DFT-PBEsol predicts that a neutral vacant tellurium site (Va_Te) (site 2 of 2) in La6Ge2AsTe3 (No. 2) (36-atom cell) has a mean density of states in a window of roughly ±0.4 eV centred on EF of 0.404 states/eV per atom.
SOGGA gives La3CSb (No. 221) a mean density of states in a window of roughly ±0.4 eV centred on EF of 0.708 states/eV per atom, a Hill-averaged shear modulus GH of 42.28 GPa, an E_Hill of 105.6 GPa, an elastic stiffness constant C11 of 144.0 GPa, an elastic stiffness constant C12 of 33.09 GPa and an elastic stiffness constant C44 of 35.23 GPa.
hybrid DFT (HSE06) gives Co3Si3Ge (No. 8) a mean density of states in a window of roughly ±0.4 eV centred on EF of 0.410 states/eV per atom.
DFT (r2SCAN) predicts that a lead-on-titanium substitution (Pb_Ti) in hafnium titanium nitride HfTi4N4 (No. 87) (1 in 16) has a mean density of states in a window of roughly ±0.4 eV centred on EF of 0.460 states/eV per atom.